At the r²SCAN level, wurtzite Al0.67Sc0.33N doped with 8.33% Gd on the cation sites (zero stress, one Al28Sc16Gd4N48 special quasirandom structure (SQS)) (remark: not checked against measurements) shows a lattice constant a of 3.329 Å and a lattice constant c of 5.064 Å. At the DD-PBE0 on HSE06 geometries level, a Co dopant on a Hf site (Co_Hf) in m-hafnium oxide (charge -2, spin 3/2, about C1 symmetry, nucleus: O with 2 Hf at 1.98 to 2.05 Å and 1 Co at 2.09 Å, 2.09 Å from the atom with the most spin) shows an isotropic ¹⁷O hyperfine coupling a of -13.2 MHz, an axial ¹⁷O hyperfine coupling b (A∥ = a + 2b) of -2.43 MHz, a quadrupole coupling eQVzz/h of ¹⁷O of -1.30 MHz and a net spin on the atom (in its Voronoi cell) of 0.032 electrons. At the HSE level, orthorhombic Zr3NiO (Cmcm) (r2SCAN-optimized geometry with lattice parameters a < c < b) shows a product ρλ of resistivity and mean free path (constant mean free path, along a) of 14.5 ×10⁻¹⁶ Ω m², a product ρλ of resistivity and mean free path (constant mean free path, along b) of 24.6 ×10⁻¹⁶ Ω m², a product ρλ of resistivity and mean free path (constant mean free path, along c) of 18.4 ×10⁻¹⁶ Ω m² and a product ρλ of resistivity and mean free path (constant mean free path, from the conductivity's mean over directions) of 18.3 ×10⁻¹⁶ Ω m². According to r²SCAN, Sn at the coincidence interface of Cu(111) with cubic (3C) SiC(111) terminated by Si (1 solute per 0.72 nm², 13:9 surface unit cell match, twist angle 13.9°, SiC strain -1.4% and -1.4%) (remark: not checked against measurements; an idealized interface, with no sites tried inside the SiC; the conductor would break within itself first) has a free-surface segregation energy from a substitutional site in bulk Cu (negative if bound) (solute on the Cu fracture surface) of -1.50 eV.